DFT results

Task: estimate the r2SCAN+rVV10 result for an O atom (bonded to 3 Ru of the surface; one of 2 alike) of reacted O2 (split into 2 × O (on Ru)) on (2×2)-O/Ru(0001) (0.25 ML, hcp hollow) (at a coverage of 0.99/nm²) (remark: other products may be lower).
Answer: shortest bond length O-Ru (to the surface) 1.98 Å, longest bond length O-Ru (to the surface) 2.01 Å and height above the adsorbate-free surface's top heavy atom 0.2 Å